DFT results

| crystal | functional | remark | result |
|---|---|---|---|
| amorphous 55.4ZnO–24.3In2O3–10.8Ga2O3–9.5SiO2 (mol%) | r²SCAN | a learned potential made the glass | DC dielectric constant 13.3 |
| amorphous As40Te34Se26 | r²SCAN with HSE06's shift | a learned potential made the glass | index of refraction at 1550 nm 3.478 |
| amorphous 51HfO2–31.2BaO–13.5TiO2–4.2Al2O3 (mol%) | r²SCAN | a learned potential made the glass | DC dielectric constant 15.0 |
| amorphous Ge57Si14La10Te19 oxide | r²SCAN with HSE06's shift | a learned potential made the glass | calculated Tauc gap 4.55 eV; index of refraction at 633 nm 1.793 |
| amorphous As42Ge11Se47 | a learned potential | - | volumetric mass density 4.248 g/cm3; number density 33.41 atoms/nm³; average number of nearest neighbors per atom 2.654 |
| amorphous Ge21Te40S39 | r²SCAN+rVV10 | a learned potential made the glass | volumetric mass density 4.164 g/cm3; E-modulus 17.7 GPa; average number of nearest neighbors per atom 2.47; mean bond length ⟨d⟩ 2.435 Å; formation energy -0.117 eV/atom |
| amorphous 85.1SiO2–14.9Y2O3 (mol%) | r²SCAN | a learned potential made the glass | DC dielectric constant 6.62 |
| amorphous Hf60Al40 oxide | r²SCAN+rVV10 | a learned potential made the glass | volumetric mass density 7.509 g/cm3; E-modulus 156 GPa; average coordination number of the cations 5.78; mean bond length ⟨d⟩ 2.015 Å; formation energy -3.53 eV/atom |
| amorphous Hf0.54Mg0.38Sr0.08O1.405N0.09 | r²SCAN | a learned potential made the glass | DC dielectric constant 17.4 |
| amorphous Ge22Se39Te39 | r²SCAN+rVV10 | a learned potential made the glass | volumetric mass density 4.823 g/cm3; E-modulus 16.3 GPa; average number of nearest neighbors per atom 2.49; mean bond length ⟨d⟩ 2.526 Å; formation energy -0.0626 eV/atom |
| amorphous Zr44Ti36Nb20 oxide | r²SCAN+rVV10 | a learned potential made the glass | volumetric mass density 4.841 g/cm3; E-modulus 116 GPa; average coordination number of the cations 6.05; mean bond length ⟨d⟩ 2.040 Å; formation energy -3.36 eV/atom |
| amorphous Si20Te80 | r²SCAN with HSE06's shift | a learned potential made the glass | index of refraction at 1550 nm 3.607 |